{"compound": "Co3Zn22", "space_group": "C2/m", "method": "r²SCAN", "plasma frequency [eV]": 3.70, "rms Fermi velocity [×10⁵ m/s]": 4.45, "resistivity times mean free path [×10⁻¹⁶ Ω m²]": 17.1, "lowest plasma frequency [eV]": 3.50, "highest plasma frequency [eV]": 3.87, "resistivity times mean free path along best axis [×10⁻¹⁶ Ω m²]": 15.9}
{"compound": "Ba₂RhCu", "space_group": "R3m", "method": "r²SCAN+rVV10", "plasma frequency [eV]": 2.06, "rms Fermi velocity [×10⁵ m/s]": 4.30, "resistivity times mean free path [×10⁻¹⁶ Ω m²]": 52.0, "lowest plasma frequency [eV]": 1.81, "highest plasma frequency [eV]": 2.50, "resistivity times mean free path along best axis [×10⁻¹⁶ Ω m²]": 36.6}
{"compound": "SrCaPdSi₃", "space_group": "Fmmm", "method": "r²SCAN", "plasma frequency [eV]": 3.01, "rms Fermi velocity [×10⁵ m/s]": 4.58, "resistivity times mean free path [×10⁻¹⁶ Ω m²]": 26.9, "lowest plasma frequency [eV]": 1.87, "highest plasma frequency [eV]": 3.46, "resistivity times mean free path along best axis [×10⁻¹⁶ Ω m²]": 21.5}
{"compound": "Y₂RuAuAl₄", "space_group": "Amm2", "method": "r²SCAN", "plasma frequency [eV]": 3.60, "rms Fermi velocity [×10⁵ m/s]": 4.21, "resistivity times mean free path [×10⁻¹⁶ Ω m²]": 17.5, "lowest plasma frequency [eV]": 2.62, "highest plasma frequency [eV]": 4.61, "resistivity times mean free path along best axis [×10⁻¹⁶ Ω m²]": 11.2}
{"compound": "TiCuAgZn", "space_group": "F-43m", "method": "r²SCAN", "plasma frequency [eV]": 4.08, "rms Fermi velocity [×10⁵ m/s]": 4.63, "resistivity times mean free path [×10⁻¹⁶ Ω m²]": 14.1}
{"compound": "WMn₂B₄", "space_group": "Immm", "method": "r²SCAN", "plasma frequency [eV]": 4.60, "rms Fermi velocity [×10⁵ m/s]": 4.83, "resistivity times mean free path [×10⁻¹⁶ Ω m²]": 11.9, "lowest plasma frequency [eV]": 4.21, "highest plasma frequency [eV]": 4.83, "resistivity times mean free path along best axis [×10⁻¹⁶ Ω m²]": 10.5}
{"compound": "Sr₆Sn₅N₂", "space_group": "Pmmn", "method": "r²SCAN", "plasma frequency [eV]": 1.76, "rms Fermi velocity [×10⁵ m/s]": 5.25, "resistivity times mean free path [×10⁻¹⁶ Ω m²]": 84.4, "lowest plasma frequency [eV]": 0.39, "highest plasma frequency [eV]": 2.94, "resistivity times mean free path along best axis [×10⁻¹⁶ Ω m²]": 30.0}
{"compound": "hafnium tritelluride", "space_group": "Cmcm", "method": "r²SCAN+rVV10", "plasma frequency [eV]": 3.56, "rms Fermi velocity [×10⁵ m/s]": 7.52, "resistivity times mean free path [×10⁻¹⁶ Ω m²]": 32.9, "lowest plasma frequency [eV]": 0.82, "highest plasma frequency [eV]": 5.61, "resistivity times mean free path along best axis [×10⁻¹⁶ Ω m²]": 15.4}
{"compound": "Ba₁₂Pt₂Ag₅", "space_group": "C2/m", "method": "r²SCAN", "plasma frequency [eV]": 1.56, "rms Fermi velocity [×10⁵ m/s]": 2.53, "resistivity times mean free path [×10⁻¹⁶ Ω m²]": 55.4, "lowest plasma frequency [eV]": 1.45, "highest plasma frequency [eV]": 1.74, "resistivity times mean free path along best axis [×10⁻¹⁶ Ω m²]": 47.0}
{"compound": "Y₂Ni₄PtGe₃", "space_group": "P4̄m2", "method": "r²SCAN", "plasma frequency [eV]": 4.42, "rms Fermi velocity [×10⁵ m/s]": 4.29, "resistivity times mean free path [×10⁻¹⁶ Ω m²]": 11.2, "lowest plasma frequency [eV]": 3.06, "highest plasma frequency [eV]": 4.97, "resistivity times mean free path along best axis [×10⁻¹⁶ Ω m²]": 9.01}
{"compound": "CoRh₂Pt₅", "space_group": "Fmmm", "method": "r²SCAN", "plasma frequency [eV]": 5.27, "rms Fermi velocity [×10⁵ m/s]": 3.83, "resistivity times mean free path [×10⁻¹⁶ Ω m²]": 7.86, "lowest plasma frequency [eV]": 5.04, "highest plasma frequency [eV]": 5.41, "resistivity times mean free path along best axis [×10⁻¹⁶ Ω m²]": 7.71}
{"compound": "Ba₂FeIr₃O₁₂", "space_group": "R3̄m", "method": "r²SCAN", "plasma frequency [eV]": 1.26, "rms Fermi velocity [×10⁵ m/s]": 1.88, "resistivity times mean free path [×10⁻¹⁶ Ω m²]": 62.9, "lowest plasma frequency [eV]": 1.17, "highest plasma frequency [eV]": 1.43, "resistivity times mean free path along best axis [×10⁻¹⁶ Ω m²]": 50.5}